Calculated properties

## clean (100) surface of MgO, ligand transfer O* + COF2 → O-COF* + F*, which hands F to a top Mg atom (originally bonded to 5 O), cell area 1.41 nm²
r²SCAN+rVV10 results
remark: the saddle may be that of another motion
F-Mg distance at the transition state (a bond that the reaction forms): 2.30 Å
C-O distance at the transition state (a bond that the reaction forms): 1.30 Å
C-F distance at the transition state (a bond that the reaction breaks): 3.30 Å
lower bound on the transition state's imaginary frequency: 103 cm-1